compound; system; theory; remark; core-level O 1s binding-energy shift (relative to its element's mean in the defect-free film) [eV]
InGaZnO4 quenched into the amorphous state at 270 K ps⁻¹; "O atom (of a hydroxyl; neighbours Zn at 2.00 Å (which has 4 O), In at 2.16 Å (5 O), In at 2.60 Å (6 O); H at 0.977 Å; 0.98 Å from the defect) at interstitial H (charge +1; as a hydroxyl; nearest metals Zn at 2.3 Å, In at 2.5 Å, Zn at 2.8 Å, In at 2.9 Å and Zn at 3.1 Å)"; LAK ΔSCF on r²SCAN geometries; "a learned potential made the glass; without the cell's charged background, about 0.2 eV higher per unit of positive charge"; 1.70